Calculated properties

Calculations on SnLi8O6 (space group R-3) with r2SCAN yield an average electron effective mass of 0.64 m₀.
Calculations on TaBa2TlO6 (space group Fm-3m) with r2SCAN yield an average electron effective mass of 0.36 m₀.
With r2SCAN, we obtain for Zn6SiO8 (space group I-42m) an average electron effective mass of 0.30 m₀.
Calculations on In2O2CN2 (space group P-3m1) with r2SCAN yield an average electron effective mass of 0.42 m₀.
Calculations on Tl2SnAs2S6 (space group P-3) with r2SCAN yield an average electron effective mass of 0.40 m₀.
Calculations on SnSrBa (space group P4/nmm) with r2SCAN+rVV10 yield an average electron effective mass of 0.14 m₀.
With r2SCAN, we obtain for RbSnSb (space group P63mc) an average electron effective mass of 0.12 m₀.
With r2SCAN, we obtain for Mn2BaAs2 (space group I4/mmm) an average electron effective mass of 0.38 m₀.